Calculations on Mn3Te2Se4 (space group P3m1) with HSE06 yield a calculated band gap of 0.00 eV. With HSE06, we obtain for monoclinic Rb2 Te4 Tm1 Y1 (space group P2/m) (remark: 4f levels left out) a calculated band gap of 1.98 eV. With HSE06, we obtain for Cs3SnF7 (space group P4/mbm) a calculated band gap of 5.88 eV. Calculations on orthorhombic Ca1 Cu1 La1 S1 Se2 (space group Cmcm) with HSE06 yield a calculated band gap of 1.87 eV. With HSE06, we obtain for monoclinic Co1 Ge1 O6 Y2 (space group P2_1/c) a calculated band gap of 4.42 eV. Calculations on trigonal Na1 O9 Pu2 Rb3 (space group P-3m1) with HSE06 yield a calculated band gap of 2.80 eV. With HSE06, we obtain for monoclinic Ca1 Cl8 Pb2 Sr1 (space group P2/m) a calculated band gap of 4.50 eV. With r²SCAN, we obtain for monoclinic Al2 Pd1 Pt8 (space group C2/m) a calculated band gap of 0.00 eV.